DFT results

DFT-PBEsol predicts that a MgSe2Sr(11-20) slab (R-3m) (10.3 Å thin film) has an E_vac − E_VBM of 4.25 eV.
r²SCAN+D3(BJ) gives a Hg3Te5Zn2(010) slab (Imm2) (11.2 Å thin film) an E_vac − E_VBM of 5.14 eV.